CaHgTe4Zn2 (space group No. 82)
functional: PBEsol
remark: doubtful
average electronic part of the relative permittivity: 8.957
mean phonon thermal conductivity κph at a temperature of 300 K: 0.604 W m-1 K-1
lattice thermal conductivity perpendicular to the c axis at 300 K: 0.665 W m-1 K-1
c-axis lattice thermal conductivity at 300 K: 0.483 W m-1 K-1
mean κ_lat of the monoisotopic crystal at T = 300 K: 0.606 W m-1 K-1
mean long-wavelength refractive index: 2.993

AsCa4ClSe2 (space group No. 139)
functional: PBEsol
remark: doubtful
average electronic part of the relative permittivity: 6.279
mean long-wavelength refractive index: 2.506

Mg2Al3InSe8 (space group R-3m)
functional: AK13
average electronic part of the relative permittivity: 5.533
mean long-wavelength refractive index: 2.352

Cd4Mg2SeTe5 (space group No. 156)
functional: PBEsol
remark: doubtful
average electronic part of the relative permittivity: 7.673
mean long-wavelength refractive index: 2.770